Ba2As (I4/mmm)
functional: r²SCAN
formation energy per atom: -1.1 eV atom⁻¹

tetraphosphorus heptoxide (P21/c)
functional: r²SCAN+rVV10
formation energy per atom: -1.8 eV atom⁻¹

Tm2Te5 (Cmcm)
functional: r²SCAN+rVV10
formation energy per atom: -1.1 eV atom⁻¹

SnGa11Nb18 (C2)
functional: r²SCAN
formation energy per atom: -0.4 eV atom⁻¹

chalcopyrite InAuTe2
functional: r²SCAN+rVV10
formation energy per atom: -0.2 eV atom⁻¹

PtMg2Ge2 (C2/m)
functional: r²SCAN
formation energy per atom: -0.5 eV atom⁻¹

Ti3GeO8 (P2/m)
functional: HSE06
formation energy per atom: -2.8 eV atom⁻¹

Sc5Ge4 (Pnma)
functional: r²SCAN
formation energy per atom: -0.9 eV atom⁻¹

SiTe3 (Pnma)
functional: r²SCAN+rVV10
formation energy per atom: 0.0 eV atom⁻¹

AlNb2TiC2 (P63/mmc)
functional: r²SCAN
formation energy per atom: -0.8 eV atom⁻¹

ordered Hf0.5Zr0.5N (P4/mmm)
functional: r²SCAN
formation energy per atom: -1.9 eV atom⁻¹

InPd3Ca3 (Cmcm)
functional: r²SCAN
formation energy per atom: -0.7 eV atom⁻¹

Sn7Cu5 (I4mm)
functional: r²SCAN+rVV10
formation energy per atom: 0.1 eV atom⁻¹

ordered Mg0.75Zn0.25Se (I-42m)
functional: r²SCAN+rVV10
formation energy per atom: -1.3 eV atom⁻¹

perovskite cadmium hafnate
functional: r²SCAN
formation energy per atom: -2.8 eV atom⁻¹

Sn2CdBeP4 (I-4)
functional: HSE06
formation energy per atom: -0.2 eV atom⁻¹

Zn3Ba2Si (Fmmm)
functional: r²SCAN
formation energy per atom: -0.3 eV atom⁻¹

CuPdSr (Pnma)
functional: r²SCAN
formation energy per atom: -0.3 eV atom⁻¹

Nb2ZrZnO8 (P2)
functional: r²SCAN
formation energy per atom: -2.9 eV atom⁻¹

silicon monoselenide (Pmna)
functional: r²SCAN+rVV10
formation energy per atom: -0.3 eV atom⁻¹

In4Bi2Se9 (P21/m)
functional: r²SCAN+rVV10
formation energy per atom: -0.6 eV atom⁻¹

Ti2Pb3O7 (I4/mmm)
functional: r²SCAN+rVV10
formation energy per atom: -2.3 eV atom⁻¹

CoZr2Ge2 (C2/m)
functional: r²SCAN
formation energy per atom: -0.8 eV atom⁻¹

CaTeF6 (Fm-3m)
functional: r²SCAN+rVV10
formation energy per atom: -2.9 eV atom⁻¹